Calculated properties

HSE06 gives Rb2NaFeBr6 in Fm-3m (remark: not the ground state; doubtful: the result may have an error that comes from the set-up or the analysis) an electron effective mass of 0.81 m₀.